Calculated properties

We ran r2SCAN+rVV10 on the band of the Si-N stretch of NH2 bonded to Si (one mode per cell) at the reacting site after the step N-H* + SiMe3Cl → N-SiMe2Cl* + CH4 on β-Si₃N₄(0001) with 6.0 NH₂/nm² and 6.0 NH/nm² (slab model with a cell area of 1.5 nm²) (remark: not checked against measurements; the product may have lower forms) and found that its out-of-plane IR intensity per cell is 16 km/mol.